Computed values

- ErLuTe2 [R-3m]: r²SCAN photon-energy span of the hyperbolic band 0.00 eV, chroma C* 44, L* value 68, a* (+ red, − green) 3, yellowness (b*) 43, smallest principal plasma frequency ħω_p 5.88 eV
- Rb2Sn2O3 [R-3m, No. 166]: r²SCAN formation energy per atom -1.6 eV atom⁻¹
- Cr3Re2C4 [R3m, No. 160], spin-orbit: if heavy: the Boltzmann equation for a metal (on r²SCAN's electron-phonon coupling, with PBEsol's spin-orbit correction) phonon contribution to the electrical resistivity at 300 K 22.43 uOhm cm, r2SCAN electron-phonon resistivity at 300 K in the lowest-resistivity direction, including any SOC correction 21.33 uOhm cm, ρ_max/ρ_min over directions (r2SCAN, SOC-corrected where applicable) 1.17, electronic mean free path ℓ at T = 300 K from r²SCAN, with any spin–orbit coupling correction included 6.3 nm, r2SCAN Drude scattering time τ of electrons at 300 K, including any SOC correction 15.1 fs, electrical resistivity of a square nanowire 8 nm wide at 300 K (r2SCAN, with any SOC correction) 31.7 uOhm cm
- ZnBeTe2 [P-4m2, No. 115], temperature: 300: r²SCAN+rVV10 lattice thermal conductivity along the c axis at 300 K (BTE, r2SCAN) 18.84 W/m-K, relative increase in κph at T = 300 K with all elements monoisotopic (r²SCAN including dispersion forces) 9.4 %
- Cs2Ni2W3O12 [P213, No. 198], temperature: 300: Boltzmann equation in r²SCAN+U average frequency-normalised phonon broadening at 300 K at the r2SCAN+U level 6.0 %, off-diagonal share of the phonon thermal conductivity at 300 K (Hubbard-corrected r2SCAN) 60 %
- Sb4Te5 [P-3m1, No. 164], (10-13) facet: r²SCAN+rVV10 (remark: perhaps lowered by a distortion) surface energy σ 0.2 J m-2
- LiIn3AlAs3Se2 [Imm2, No. 44]: r²SCAN+rVV10 computed Eg (direct) 0.87 eV
- WMoO6 [P-1, No. 2]: Meep, on r²SCAN+U with the gap of HSE06 wire-grid PER at 248 nm 52.3 dB, wire-grid transmittance T at λ = 248 nm 40 %
- Cu5HgSn2Te4Se4 [P-42m, No. 111]: r²SCAN logarithmic average phonon frequency ω_log in r2SCAN 8.6 meV, product λ⟨ω²⟩ of EPC constant and mean square phonon frequency 22 meV²
- ZnPt3O7 [Pnma]: r²SCAN+U density 9.80 g/cm3, energy relative to competing phases 44 meV atom⁻¹
- Mn3Ta2O8 [I41/a, No. 88]: r²SCAN+U density 6.96 g/cm3, energy relative to competing phases 24 meV atom⁻¹
- AcPSe3 [P21/m, No. 11]: r²SCANh computed Eg (direct) 2.01 eV, computed band gap with SOC 1.98 eV, density 6.21 g/cm3, energy relative to competing phases -10 meV atom⁻¹